Crystal, Symmetry, Case, Functional, Remark, Substitution energy E_sub [eV]
H3Mg3N, Pm-3m, "Li(Mg), 1 in 12", DFT-PBE, doubtful: it includes the strain energy of another functional's geometry, 1.77
LaYPd5Zn5, P3m1, "In substituting for Zn (site 3 of 3), 1 in 15", DFT-PBE, doubtful: it includes the strain energy of another functional's geometry, 0.45
hexagonal Ge2Sb2Te5, P-3m1, "Si(Sb), 1 in 8", DFT-PBE, doubtful: it includes the strain energy of another functional's geometry, 0.61
AuPd, R-3m, "Pt(Pd), under +1% of biaxial strain in the (0001) plane ({111} on the underlying cubic axes), 1 in 16", PET-OMat-S (machine-learned potential), -, 0.19